DFT results

| formula | space group | method | energy of mixing from InGa3As3Bi and InGa3As3P in the Amm2 structure [meV/atom] |
|---|---|---|---|
| In2Ga6As6BiP | Imm2, No. 44 | PBEsol | 7.878 |